DFT results

Task: estimate the PBEsol result for the point defect Ag_Au (next to 2 Si) in Ba2Au3Si (Pmm2) (substituted fraction x = 1/12).
Answer: density of states within about 0.4 eV of the Fermi level 0.562 states/eV per atom

Q: What does PET-OMAD-S (machine-learned potential) give for Ta3Nb4N7 (I4/mmm)?
A: The shear modulus (Hill average) is 136.6 GPa, the Young's modulus (Hill average) is 357.1 GPa, the elastic constant C11 is 488.6 GPa, the elastic constant C12 is 334.8 GPa, the elastic constant C13 is 139.4 GPa and the elastic constant C33 is 577.2 GPa.

Q: What does PET-MAD-S 1.6 (machine-learned potential) give for Cs2BiF6 (P-3m1)?
A: The volume is 20.4 Å³/atom.

Task: estimate the mBEEF result for ordered Na0.625Li0.375 (Im-3m).
Answer: volume 29.6 Å³/atom

Task: estimate the vdW-DF3-opt1 result for a (10-10) film of Zr3O (about 8 Å thick).
Answer: density of states within about 0.2 eV of the Fermi level 0.810 states/eV per atom

Q: What does r2SCAN give for Ga7As6Sb (Imm2)?
A: The calculated widest gap near the Fermi level is 0.504 eV and the calculated gap between filled and empty levels is 0.504 eV.

Task: estimate the HSE06 result for the point defect Pd_Sn in strontium orthostannate (P42/ncm) (substituted fraction x = 1/4) (remark: doubtful: it includes the strain energy of another functional's geometry).
Answer: substitution energy 4.23 eV

Q: What does rMS-RPBEl give for ScPtZn (P31m)?
A: The density of states within about 0.4 eV of the Fermi level is 0.645 states/eV per atom.

Task: estimate the r2SCAN result for Sc10Sb3As5Se2 (Pm).
Answer: density 5.089 g/cm³, mean distance to the nearest neighbour 2.733 Å, lattice constant a 8.835 Å, lattice constant b 5.617 Å, lattice constant c 8.860 Å and β of the conventional cell 90.10 °

Task: estimate the r2SCAN result for AgCu5 (P4/mmm).
Answer: formation energy 0.06 eV/atom

Task: estimate the HSE06 result for CoGaGe (Pnma).
Answer: density of states within about 0.4 eV of the Fermi level 0.413 states/eV per atom

Q: What does HSE03 give for the neutral point defect V_S (site 3 of 5) in Ti2Mo2S5Te3 (P3m1) (periodic cell with 36 atoms)?
A: The density of states within about 0.4 eV of the Fermi level is 0.217 states/eV per atom.

Task: estimate the r2SCAN+rVV10 result for the (11-20) surface of CoPdGe2Si2 (R3m) (7.9 Å film).
Answer: surface energy 1.37 J/m2

Q: What does optB88-vdW give for HfRh4Ga3 (P4/mmm)?
A: The density of states within about 0.4 eV of the Fermi level is 0.373 states/eV per atom.

Q: What does PBEsol give for CoPt7 (Fm-3m)?
A: The elastic Debye temperature is 291.7 K.

Q: What does PBEsol give for Mo5Sb4 (I4/m)?
A: The density of states within about 0.4 eV of the Fermi level is 0.633 states/eV per atom.